At the HSE06 level, L12 Cu$_{3}$Ag (No. 221) shows a compression modulus of 114 GPa.

According to r2SCAN, Ga$_{2}$Sc (No. 191) has a minimum optical phonon frequency ω$_{min}$ at the Γ point (imaginary modes negative) of 45.00 1/cm.

According to PBEsol, ZnLa$_{2}$Ca (No. 123) has a Debye temperature from elastic constants of 188.1 K.

At the HSE06 level, Sn$_{2}$Co$_{2}$Ba (No. 139) (remark: doubtful: the cell isn't fully relaxed) shows an E$_{form}$ of -0.22 eV atom⁻¹.

According to PBEsol+DMFT, Ru$_{2}$YSiP (No. 107) (at the lattice parameters of YFe$_{2}$SiP) has a long-time d-shell moment in the paramagnet (maximum over sites) of 0.063 Bohr magnetons, a maximum equal-time d-shell moment of 1.411 Bohr magnetons and a mass enhancement factor of 1.076.

According to r2SCAN, NbSi5Mo2Ru4 (I4/mmm) has a cell volume per atom of 13.4 Å³ per atom.

According to HISS, Ruddlesden-Popper Fe$_{2}$Sr$_{3}$O$_{6}$ (+4.5% [001]/[110] shear strain) (remark: not the ground state) has a largest single-site spin moment (m$_{max}$) of 4.068 Bohr magnetons.

According to PET-MAD-S 1.6 (machine-learned potential), ZnBeCaTe$_{3}$ (No. 156) has a minimum optical phonon frequency ω$_{min}$ at the Γ point (imaginary modes negative) of 15.95 1/cm.

At the PET-OMat-S (machine-learned potential) level, CuCo$_{3}$NbTa (No. 160) (under biaxial strain of +3% in the (0001) plane) (remark: without LO-TO splitting) shows an ω$_{max}$(Γ) of 370 1/cm.

According to PET-OMat-S (machine-learned potential), Ag2SrSiTe4 (I222) has a minimum optical phonon frequency ω$_{min}$ at the Γ point (imaginary modes negative) of 13.57 1/cm.

According to r2SCAN, HgIn$_{4}$SeTe$_{2}$ (No. 10) has a minimum optical phonon frequency ω$_{min}$ at the Γ point (imaginary modes negative) of 30.66 1/cm.

At the PBEsol level, Ni$_{2}$HfGe (No. 194) shows a cell volume per atom of 13.8 Å³ per atom.